1. amorphous oxide of In and Ga in the atomic ratio 1:5, O atom (bonded to 3 Ga; to 1 In and 3 Ga without the defect; 2.37 Å from the defect) at an O vacancy (charge +2; the missing O was bonded to 1 In and 2 Ga; nearest metals Ga at 1.7 Å, Ga at 2.3 Å, In at 2.5 Å, Ga at 3.0 Å and Ga at 3.2 Å): HSE06 on r2SCAN geometries (remark: such values missed their lab check; a learned potential made the glass) quadrupole coupling C_Q of ¹⁷O 5.74 MHz
2. Si(100)-(2×1), with one H on each dimer atom, etch step (*Si)2(*SiH)Si• + HBr(g) → (*Si)2(*SiH)SiBr + H(g) (the dangling bond taking Br from HBr), 1.18 nm² cell: HSE06-D3(BJ)//r2SCAN+rVV10 with a ωB97M-V cluster correction (remark: r2SCAN+rVV10 missed its lab check on barriers; semilocal DFT tends to lower or remove radicals' barriers) activation barrier (from the adsorbed state) 0.61 eV, transition-state energy (relative to the separated reactants) 0.47 eV, reverse barrier (from the adsorbed products) 0.24 eV, overall barrier (largest rise from any state to a later one, desorption included) 0.61 eV
3. near-interfacial As vacancy in the Al2O3/GaAs(001) heterostructure (Ga-terminated substrate), GaAs side of interface 1 (upper cation-terminated (001) face, against Al2O3), 1.7 Å deep, coordinated by 4 Ga: HSE06 (remark: one site in one model; the defect moves or rebonds away from this site; includes a wider rearrangement of the stack; a lower state of another sort isn't counted; not converged with the cell's size; this method missed its lab check; includes rebonding) mass-weighted displacement ΔQ between the charge states (+1/-1) 42.8 amu^½ Å
4. clean palladium (111) surface, ordered monolayer of the amine C6H7N (R-NH2 → RNH2*, R = phenyl): r2SCAN+rVV10 on rev-vdW-DF2 geometries (remark: this kind of calculation missed its lab check; r2SCAN+rVV10's magnetism here may be an artefact; at one density or more, not every molecule is bonded to the surface; at one density or more, without spin, though the layer may be magnetic) packing density with the lowest energy per molecule (out of 3.81, 4.36 and 5.09) 3.81 molecules/nm²
5. reaction Rh(acac)(cod)* → Rh(acac)* + cod* on Rh(111) precovered with 4.5 C2H5 per nm², 1.57 nm² cell, acac: acetylacetonate, cod: 1,5-cyclooctadiene: harmonic transition-state theory on optB88-vdW//rev-vdW-DF2 (remark: the same calculation in rev-vdW-DF2 missed its lab check on clean surfaces' barriers; may be too fast, as any rise to the separated fragments isn't counted) log10 of the forward rate constant in s⁻¹ (200 °C) -13.7, log10 of the forward rate constant in s⁻¹ (300 °C) -8.9, log10 of the forward rate constant in s⁻¹ (400 °C) -5.6, log10 of the reaction probability per collision from the gas (300 °C, if the layer doesn't block it) -18.1
6. amorphous phase of InGaZnO4, one Kr atom, at one cell's bottleneck, in a ring of 3 In, 3 Zn and 6 O atoms, centred 2.04 Å from the nearest atom of the undisturbed glass, closest contact Kr to O 2.64 Å: r2SCAN on r2SCAN+rVV10 geometries (remark: not checked against measurements; a learned potential made the glass; bonds of the glass change; a lower path may be missing) barrier to permeation (highest point of the easiest path through the glass, relative to the free gas) 5.11 eV, barrier to diffusion (highest point of the easiest path through the glass, relative to the lowest site) 3.01 eV
7. 4H-SiC, Be_{Si}–F_{i} center, 4H polytype, charge -1, C1 symmetry, local vibrational mode: the 2nd highest of 5: r²SCAN (remark: may lie within the host's longitudinal optical band) harmonic wavenumber 976 cm-1
8. aqueous-phase reaction in which the HO2⁻ anion oxidizes the Si-H bond of a Si(SiH3)3-H cluster used to model silicon, 2 more waters included explicitly, 1 mol dm⁻³ etchant, oxidation proceeds stepwise: ωB97M-V/C-PCM//B3LYP-D4 (remark: this method missed its lab check; probably too high, as this functional overestimates saddles with a long O-O bond) Gibbs energy of the second transition state relative to the separated reactants (H-O forms, Si-H breaks, O-O breaks and H transfer, 25 °C) 88.8 kJ/mol
9. NbN in #187, Ni diffusing by the vacancy mechanism, on the Nb sublattice, in a pair with one Nb vacancy: r²SCAN Bader charge of Ni (at the transition state) 0.60 e, magnetic moment of Ni (at the transition state) 0.9 μB, relaxation volume (at the transition state) -4.3 Å³, shortest Ni-N distance (at the transition state) 2.16 Å, shortest Ni-Nb distance (at the transition state) 2.65 Å
10. Si0.75Ge0.25(001)/SiO2 heterostructure with the Si0.75Ge0.25 epitaxially strained to Si, Si atom (bonded to 3 Si at 2.35 to 2.55 Å and 1 Ge at 2.47 Å; 2.1 Å from the defect's centre; 7.8 Å into the Si0.75Ge0.25 from the interface) at a Si vacancy (charge -2; 8.9 Å into the Si0.75Ge0.25 from the interface) in a stack: r2SCAN ΔSCF on HSE06 geometries (remark: atoms' shifts narrowly missed their lab check; one small model of the interface; the alloy is an ordered stand-in; the frozen core made Si's shifts 12% too large in test molecules) core-level Si 2p binding-energy shift (relative to the same atom without the defect) -0.85 eV
11. short-circuited W(110)/Pca2_1-HfO2(001)/W(110) heterostructure, 8 cation planes thick, bcc W strained to fit the film, abrupt single-domain model, polarization counted from cubic fluorite, with 1/2 O added and 1/2 H added for each outermost cation at its top interface, polarized away from the top interface: PBEsol on r2SCAN+rVV10 geometries (remark: not checked against measurements) shift of the top interface's electron barrier from the stoichiometric interface's 0.14 eV
12. α-quartz SiO2(10-10) with 7.6 vicinal OH/nm², Al atom (in C2H6Al; bonded to 2 C, and to 2 O of the surface) of the adsorbed product of the step O-H* + AlMe3 → O-AlMe2* + CH4, 0.76 nm⁻² coverage: PBEsol ΔSCF on r2SCAN+rVV10 geometries (remark: its lab check passed, but had no case like this; its calibration, in a metal, may not carry over; the product may have lower forms) core-level Al 2p3/2 binding energy (from the vacuum level of the adsorbate-free surface, calibrated to one measured line) 78.76 eV